DFT results

formula & symmetry & case & theory & remark & formation energy [eV] \\
\hline
TaMo$_{2}$Si$_{2}$C$_{5}$ & P3m1 & neutral interstitial Li (Li$_{i}$), pure-element reservoirs, 40-atom supercell & r2SCAN & - & 0.00 \\
In$_{3}$SbSe$_{2}$ & I4/mmm & neutral antisite In on the Sb sublattice (In$_{Sb}$), pure-element reservoirs, 30-atom supercell & HSE06 & doubtful: it includes the strain energy of another functional's geometry & 0.44 \\
Mo$_{5}$Cr$_{4}$ & I4/mmm & neutral missing Cr atom (V$_{Cr}$), 27-atom cell, Cr-rich growth conditions & SevenNet-l3i5 (machine-learned potential) & - & 2.57 \\
Ba$_{2}$Ag$_{3}$Al$_{4}$Sn & P-4m2 & neutral missing Al atom (V$_{Al}$) (site 1 of 3), pure-element reservoirs, 30-atom supercell & PBEsol & doubtful: it relaxed to a cell whose proportions differ from the given one's by over 8% & 1.10 \\
Cu$_{9}$Al$_{2}$Ge & P4/mmm & neutral interstitial O (O$_{i}$), pure-element reservoirs, 48-atom supercell & PBEsol & - & -0.80 \\
Nb$_{6}$C$_{5}$N & P-31m & neutral missing C atom (V$_{C}$) (site 1 of 3), pure-element reservoirs, 36-atom supercell & PET-OMat-S (machine-learned potential) & - & 0.51 \\
Ca2Zn3Ga4Si & P-4m2 & neutral Ga-on-Zn antisite (4-fold site), 30-atom cell, from the pure elements & HSE06 & doubtful: it includes the strain energy of another functional's geometry & 0.10 \\
VCdI$_{4}$ & - & neutral missing Cd atom (Va$_{Cd}$) in a sheet, pure-element reservoirs, 36-atom supercell & PBEsol & - & 0.76 \\
Ca$_{2}$HgBr$_{6}$ & C2/m & neutral missing Ca atom (V$_{Ca}$), pure-element reservoirs, 27-atom supercell & HSE06+D3(BJ) & doubtful: it includes the strain energy of another functional's geometry & 8.82 \\
SrCu$_{2}$Al$_{3}$ & Cmcm & neutral antisite Cu on the Al sublattice (Cu$_{Al}$) (8-fold site), pure-element reservoirs, 24-atom supercell & r2SCAN+D3(BJ)-ATM+SOC & doubtful: it includes the strain energy of another functional's geometry & 0.56 \\
BaCu$_{2}$GaSe$_{4}$ & I-42m & neutral antisite Ga on the Se sublattice (Ga$_{Se}$), pure-element reservoirs, 32-atom supercell & r2SCAN+D3(BJ)-ATM & - & 1.95 \\
Sn$_{2}$Ge$_{3}$C & Cm & neutral C interstitial (C$_{i}$), pure-element reservoirs, 30-atom supercell & PBEsol & - & 1.46 \\
Ca$_{2}$Zn$_{3}$InGa$_{4}$ & P-4m2 & neutral interstitial H (H$_{i}$), pure-element reservoirs, 30-atom supercell & HSE06 & doubtful: it includes the strain energy of another functional's geometry & 0.41 \\
TiClI$_{2}$ & Ama2 & neutral missing Ti atom (V$_{Ti}$), pure-element reservoirs, 32-atom supercell & PET-OMat-S (machine-learned potential) & doubtful: it includes the strain energy of another functional's geometry & 2.14 \\
Ga$_{3}$Al$_{3}$PSb$_{5}$ & Pmm2 & neutral missing Al atom (V$_{Al}$) (site 3 of 3), pure-element reservoirs, 24-atom supercell & PET-OMat-S (machine-learned potential) & - & 2.19 \\
Ge$_{6}$TeSe$_{5}$ & Cm & neutral missing Se atom (V$_{Se}$) (site 3 of 3), pure-element reservoirs, 36-atom supercell & BLYP & doubtful: it includes the strain energy of another functional's geometry & 1.93 \\
MgZnGa4O8 & R3m & neutral O vacancy (next to 4 Ga), 28-atom cell, from the pure elements & r2SCAN+rVV10 & - & 5.61 \\
Ti$_{9}$VSi$_{6}$ & P312 & neutral vanadium interstitial, pure-element reservoirs, 32-atom supercell & PET-OMAD-S (machine-learned potential) & - & 2.27 \\
CuInHfO$_{4}$ & Pmc2$_{1}$ & neutral missing Hf atom (V$_{Hf}$), pure-element reservoirs, 28-atom supercell & HSE06 & doubtful: it includes the strain energy of another functional's geometry & 10.09 \\
La$_{2}$Pd$_{3}$AuP$_{4}$ & P-4m2 & neutral antisite P on the Au sublattice (P$_{Au}$), pure-element reservoirs, 40-atom supercell & vdW-DF2 & doubtful: it includes the strain energy of another functional's geometry & 1.13 \\
InAl$_{3}$As$_{2}$Sb$_{2}$ & R3m & neutral antisite Sb on the In sublattice (Sb$_{In}$), pure-element reservoirs, 32-atom supercell & AM05 & doubtful: it includes the strain energy of another functional's geometry & 1.74 \\
CrCo$_{3}$ & P6$_{3}$/mmc & neutral antisite Co on the Cr sublattice (Co$_{Cr}$), 24-atom cell, Co-rich growth conditions & PBEsol & doubtful & 0.39 \\
In$_{3}$AlNP$_{3}$ & R3m & neutral missing Al atom (V$_{Al}$) (site 2 of 2), pure-element reservoirs, 48-atom supercell & PBEsol & - & 2.91 \\
TiVFeCo & F-43m & neutral missing Fe atom (Va$_{Fe}$), pure-element reservoirs, 32-atom supercell & r2SCAN & doubtful & 1.41 \\
ScAlCl$_{6}$ & R3 & neutral antisite Al on the Sc sublattice (Al$_{Sc}$), pure-element reservoirs, 32-atom supercell & LDA & doubtful: it includes the strain energy of another functional's geometry & 2.40 \\
Si$_{4}$C$_{3}$Ge & Pmn2$_{1}$ & neutral missing Si atom (V$_{Si}$) (next to 3 C), pure-element reservoirs, 32-atom supercell & r2SCAN+SOC & doubtful: it includes the strain energy of another functional's geometry & 1.02 \\
Hf$_{4}$ZrN$_{4}$ & I4/m & neutral antisite Hf on the Zr sublattice (Hf$_{Zr}$), pure-element reservoirs, 36-atom supercell & HSE06 & doubtful: it includes the strain energy of another functional's geometry & 0.31 \\
In$_{8}$P$_{6}$AsSb & Amm2 & neutral antisite Sb on the In sublattice (Sb$_{In}$) (next to 1 As, 2 P and 1 Sb), pure-element reservoirs, 32-atom supercell & PBEsol & - & 1.79 \\
SrPdRuGe$_{2}$ & I-4m2 & neutral missing Ru atom (V$_{Ru}$), pure-element reservoirs, 25-atom supercell & PET-MAD-S 1.6 (machine-learned potential) & - & 0.96 \\
CrAg$_{3}$S$_{4}$ & I-42m & neutral missing S atom (V$_{S}$), pure-element reservoirs, 32-atom supercell & PBEsol & - & 2.14 \\
V$_{6}$Ge$_{2}$P & P31m & neutral missing vanadium atom (Va$_{V}$) (13-fold site), pure-element reservoirs, 27-atom supercell & LDA & doubtful: it includes the strain energy of another functional's geometry & 2.47 \\
Ta$_{2}$TiO$_{6}$ & P4$_{2}$/mnm & neutral missing Ta atom (V$_{Ta}$), pure-element reservoirs, 36-atom supercell & r2SCAN & - & 1.33 \\